Computed values

Calculations on gaseous Ag(hfac)(CO) (hfac: hexafluoroacetylacetonato) with PBE0-D3(BJ) yield a R(Ag-O), central atom-ligand of 2.185 Å, a R(Ag-C), central atom-ligand of 1.986 Å, an IAO net atomic charge on the central silver atom of 0.77 e and a net atomic charge of the central silver atom by Bader partitioning of 0.72 e.

With HSE06-D3//r2SCAN+rVV10, we obtain for O2 adsorbed on bare GaN(10-10) (coverage 1.01 per nm², intact) (remark: not checked against measurements) an adsorption energy E_ads (negative = exothermic) of -0.65 eV.

Calculations on the reaction N-H* + HfCl4 → N-HfCl3* + HCl at a full inhibitor layer of butylamine (bound by BuNH2 → C4H11N*; 1.7 per nm²) on amorphous Si3N4 surface with 4.3 NH2 nm⁻² and 4.3 NH nm⁻² (1.16 nm² periodic slab, gas held at 10 Pa) with transition-state theory on ωB97M-V//r2SCAN+rVV10 (remark: not checked against measurements; its edge-sharing tetrahedra may be unusually reactive; no saddle was found; one patch of a glass that a learned potential made; the products lie above the transition state; the slab has a lower form; with estimated vibrations) yield a log10 of the reactive sticking coefficient at 250 °C of 0.0.

Calculations on a Zn atom (bonded to 4 O; 2.78 Å from the defect) at an O vacancy holding two H (charge 0; as two H on metals; the missing O was bonded to 2 In, 1 Ga and 1 Zn; nearest metals Ga at 1.7 Å, Zn at 2.0 Å, In at 2.2 Å, In at 2.6 Å and Zn at 3.3 Å) in amorphous InGaZnO4 (cooled at 3 K/ps) with LAK on r2SCAN geometries (remark: such values missed their lab check; a learned potential made the glass) yield a ⁶⁷Zn NQCC (C_Q) of -16.4 MHz.